First-principles data

## Na2CuAlAs2 (sodium copper aluminum arsenide) (space group Ibam, no. 72)
r2SCAN results
calculated min. direct gap: 1.12 eV

## Li2AgPuCl8 (lithium silver plutonium chloride) (space group P-1, no. 2)
HSE06 results
calculated min. direct gap: 1.58 eV

## Sc2CoIO8 (space group Cmmm, no. 65)
r2SCAN results
calculated min. direct gap: 1.24 eV
calculated band gap with SOC: 1.22 eV

## Li3FeRhO5 (lithium iron rhodium oxide) (space group P-1, no. 2)
HSE06 results
calculated min. direct gap: 1.78 eV

## Sr2CdWO6 (strontium cadmium tungsten oxide) (space group P21/c, no. 14)
GW (G₀W₀@r2SCAN) results
calculated min. direct gap: 5.26 eV
Z factor at the valence band edge: 0.76
quasiparticle renormalization factor Z at the CBM: 0.80
calculated band gap with SOC: 5.04 eV
calculated direct gap E_g,dir with spin-orbit coupling included: 5.12 eV

## Ba3Al4O9 (barium aluminum oxide) (space group P-1, no. 2)
HSE06 results
calculated min. direct gap: 5.53 eV
calculated band gap with SOC: 5.41 eV

## C8H9BrN2O4 (space group P-1, no. 2)
HSE06 results
calculated min. direct gap: 3.06 eV
calculated band gap with SOC: 3.06 eV

## Cs3La2YSe6 (cesium lanthanum yttrium selenide) (space group C2/m, no. 12)
HSE06 results
calculated min. direct gap: 3.08 eV
calculated band gap with SOC: 2.67 eV
calculated direct gap E_g,dir with spin-orbit coupling included: 3.04 eV

## Rb3Cd2Br7 (rubidium cadmium bromide) (space group I4/mmm, no. 139)
HSE06 results
calculated min. direct gap: 3.20 eV
calculated band gap with SOC: 2.66 eV
calculated direct gap E_g,dir with spin-orbit coupling included: 3.02 eV

## CsK3S2 (cesium potassium sulfide) (space group P-4m2, no. 115)
HSE06 results
calculated min. direct gap: 3.15 eV
calculated band gap with SOC: 2.94 eV

## NaTlAg2Te2 (sodium thallium silver telluride) (space group P-3m1, no. 164)
HSE06 results
calculated min. direct gap: 1.07 eV
calculated band gap with SOC: 0.77 eV
calculated direct gap E_g,dir with spin-orbit coupling included: 0.77 eV

## Ba2YF7 (barium yttrium fluoride) (space group Pnma, no. 62)
HSE06 results
calculated min. direct gap: 8.27 eV
calculated band gap with SOC: 8.26 eV

## CsSiTe3 (space group Cc, no. 9)
HSE06 results
calculated min. direct gap: 1.80 eV
calculated band gap with SOC: 1.66 eV
calculated direct gap E_g,dir with spin-orbit coupling included: 1.66 eV

## Rb3AcNp2Te6 (rubidium actinium neptunium telluride) (space group C2/m, no. 12)
r2SCAN+rVV10 results
calculated min. direct gap: 1.26 eV

## ZnGe2F6 (space group C2/c, no. 15)
r2SCAN+rVV10 results
calculated min. direct gap: 4.60 eV

## Sr2NpTiO6 (space group C2/m)
HSE06 results
calculated min. direct gap: 2.92 eV

## K2UPuS4 (potassium uranium plutonium sulfide) (space group P2/m, no. 10)
HSE06 results
calculated min. direct gap: 0.57 eV

## Li2SrCdCl6 (space group C2/c)
HSE06 results
calculated min. direct gap: 5.57 eV
calculated band gap with SOC: 5.55 eV

## ZnWO4 (zinc tungstate) (space group P2/c, no. 13)
GW (G₀W₀@r2SCAN) results
calculated min. direct gap: 4.58 eV
Z factor at the valence band edge: 0.76
quasiparticle renormalization factor Z at the CBM: 0.80
calculated band gap with SOC: 4.57 eV
calculated direct gap E_g,dir with spin-orbit coupling included: 4.57 eV

## Rb2LiAmBr6 (rubidium lithium americium bromide) (space group Fm-3m, no. 225)
HSE06 results
calculated min. direct gap: 2.49 eV

## Li3Tb2HoSe6 (space group C2/m)
HSE06 results
remark: 4f levels left out
calculated min. direct gap: 2.93 eV

## arsenopyrite-type RuSbTe
GW (G₀W₀@r2SCAN) results
calculated min. direct gap: 1.07 eV
Z factor at the valence band edge: 0.75
quasiparticle renormalization factor Z at the CBM: 0.74
calculated band gap with SOC: 0.91 eV
calculated direct gap E_g,dir with spin-orbit coupling included: 1.07 eV
experiment: band gap 0.5 eV, band gap 0.5 eV (thermal gap, from data above 500 K, resistivity vs temperature)

## MgZn2N2 (magnesium zinc nitride) (space group P-3m1, no. 164)
HSE06 results
calculated min. direct gap: 1.45 eV
calculated band gap with SOC: 1.44 eV

## Cd4Te2SeS (space group I-42m)
HSE06 results
calculated min. direct gap: 1.38 eV
calculated band gap with SOC: 1.14 eV
calculated direct gap E_g,dir with spin-orbit coupling included: 1.14 eV

## RbTlV2Cl8 (rubidium thallium vanadium chloride) (space group R-3, no. 148)
HSE06 results
calculated min. direct gap: 3.42 eV
calculated band gap with SOC: 3.38 eV

## C7H10CoN2O11 (space group P-1)
r2SCAN+U+rVV10 results
calculated min. direct gap: 1.73 eV

## CsPbBF4Cl2 (space group P-4m2, no. 115)
HSE06 results
calculated min. direct gap: 4.61 eV
calculated band gap with SOC: 3.31 eV
calculated direct gap E_g,dir with spin-orbit coupling included: 3.53 eV

## C32H28F6N8O4Zn (space group P-1, no. 2)
HSE06 results
calculated min. direct gap: 5.27 eV
calculated band gap with SOC: 5.25 eV

## C10H12ClCuNO4 (space group P-1, no. 2)
HSE06 results
calculated min. direct gap: 4.19 eV

## CsNiUTe3 (cesium nickel uranium telluride) (space group Cmcm, no. 63)
HSE06 results
calculated min. direct gap: 1.23 eV

## Gd3Cu2CmO8 (space group P4mm)
HSE06 results
calculated min. direct gap: 2.37 eV

## La2S3 (lanthanum sulfide) (space group C2/m, no. 12)
r2SCAN+rVV10 results
calculated min. direct gap: 2.41 eV
experiment: La2S3 (γ, Th3P4-defect structure, I-43d): optical gap 2.9 eV